RPBE gives Co2Ni2AlIn3 (space group #107) (remark: doubtful: it includes the strain energy of another functional's geometry) an E_mix (ref. CoNiIn2 and CoNiAl2, both P4/mmm) of 46.61 meV per atom.